Computed values

Ti2SiAsTe2 in P-4m2, tetragonal by PET-OMat-S (machine-learned potential) (remark: doubtful: it includes the strain energy of another functional's geometry) => energy of formation -0.63 eV/atom
GaAl4N2P3 in R3m, +0.8% biaxial strain in the (10-10) plane by DFT-PBEsol => energy relative to the unstrained cell 1.202 meV/atom, mean in-plane stress, positive in tension 1.589 GPa
Mn2GeAl in P4/mmm, tetragonal by DFT-PBEsol => volume 12.1 Å³/atom
Cu2Te in Cmcm, +1% biaxial strain in the (010) plane by r²SCAN+D3(BJ) => volume 19.2 Å³/atom
Ni6FeZr in P4/mmm, tetragonal by DFT-PBEsol (remark: without LO-TO splitting) => top optical phonon 274 cm-1
CdCu2SiSe2Te2 in C2, monoclinic by hybrid DFT (HSE06) => calculated smallest direct gap 1.324 eV, median energy of the optical transitions 4.803 eV
CuAuK4AsP in Cm, monoclinic by DFT-PBEsol => volume 27.0 Å³/atom
SnHf3S5Te3 in P3m1, trigonal by MS-PBEl => calculated band gap 0.00 eV
HgCd2Mg3Se6 in P3m1, trigonal, at a pressure of 4 GPa by DFT-PBEsol => mean electron mass 0.11 m_e
Ni2PtCo3Fe2 in Cmmm, orthorhombic by DFT (LDA) (remark: without LO-TO splitting) => top optical phonon 285 cm-1
C54 TiGe2 in Fddd, -1.5% uniaxial strain along [010] by DFT-PBEsol => density of states within about 0.2 eV of the Fermi level 0.359 states/eV per atom, energy relative to the unstrained cell 3.264 meV/atom, uniaxial stress, positive in tension -4.123 GPa
K3NbO2SeS in Cmc21 by DFT-PBEsol => volume 27.8 Å³/atom
BiSeO in I4/mmm by revM06 => calculated band gap 2.56 eV
AlGa2As2Sb in P3m1, trigonal by GAM => energy of formation -0.05 eV/atom
SnBeLi2Se4 in I-4, tetragonal by rev-vdW-DF2 => mean electron mass 0.30 m_e
NbTiBa2O6 in P4/mmm, tetragonal, [100], [001] shear strain component = +2.25% by AM05 => density of states within about 0.2 eV of the Fermi level 0.202 states/eV per atom, energy relative to the unstrained cell 2.169 meV/atom, shear stress 2.376 GPa
AlAuGeSe4 in I-4, tetragonal by TASK => calculated band gap 1.74 eV
Au2Cr in I4/mmm, tetragonal by DFT-PBEsol => energy of formation 0.12 eV/atom
BiInHg2Sr in C2/m, monoclinic, under biaxial strain of +2% in the (010) plane, other dimensions fixed by DFT-PBEsol => energy relative to the unstrained cell 5.778 meV/atom, mean in-plane stress, positive in tension 1.556 GPa
SnFeCa in P4/nmm, tetragonal by DFT-PBEsol => lowest optical phonon at the zone centre (negative if imaginary) 20.14 cm⁻¹
Ga2Ti6Se in Fm-3m, cubic by SG4 => volume 17.3 Å³/atom
Cu11Rh in C2/m, monoclinic by PET-OMat-S (machine-learned potential) => bulk modulus 149 GPa
GaIn2P2As in Cm, monoclinic by PET-MAD-S 1.6 (machine-learned potential) => lowest optical phonon at the zone centre (negative if imaginary) 64.49 cm⁻¹
VIrRhCo in Pmmm by DFT (r2SCAN) => lattice constant a 3.604 Å, lattice constant b 3.736 Å, lattice constant c 3.760 Å, density 13.28 g/cm³, mean distance to the nearest neighbour 2.596 Å, shortest distance from Co to its first shell of neighbours 2.596 Å
Zn4MgSeTe4 in R3m, rhombohedral by GW (G0W0@r²SCAN) => calculated smallest direct gap 1.894 eV
Nb2BiKO6 in I-42m, tetragonal by MACE-MPA-0 (machine-learned potential) => energy of formation -2.21 eV/atom
Ca2Al2Te5 in P-3m1 by rev-vdW-DF2 => lowest optical phonon at the zone centre (negative if imaginary) 26.83 cm⁻¹
AlPt2Ca2 in Immm, orthorhombic, -1.5% axial strain in the [001] direction by BLYP => density of states within about 0.2 eV of the Fermi level 0.423 states/eV per atom, energy relative to the unstrained cell 1.228 meV/atom, uniaxial stress, positive in tension -1.245 GPa
Te2Se in P63mc, hexagonal, +1.5% axial strain in the [0001] direction by TASK => mean electron mass 0.17 m_e
CsGeSbBr6 in P312 by MACE-MPA-0 (machine-learned potential) => elastic constant C44 3.93 GPa, Poisson's ratio (Hill average) 0.330, longitudinal speed of sound in a polycrystal 2.192 km/s, transverse speed of sound in a polycrystal 1.104 km/s, elastic Debye temperature 104.7 K
Cd4PbS5 in I4/mmm, tetragonal by DFT-PBEsol (remark: without LO-TO splitting) => top optical phonon 275 cm-1
FePtF6 in P-31c by DFT (r2SCAN) => energy of formation -1.92 eV/atom